formula; symmetry; experiment; method; result
WO3 (tungstic oxide); R-3c; WO3 (P21/c): density 7.16 g/cm³ (specific gravity); DFT (PBE); "density 6.852 g/cm³; unit-cell parameter a 5.413 Å"
HgSe2Sn; R-3m; -; DFT (r2SCAN); "density 7.861 g/cm³; mean nearest-neighbour distance 2.929 Å; unit-cell parameter a 4.164 Å; c 20.14 Å; mean distance d_avg of the 6 nearest atoms from the Hg site 2.938 Å"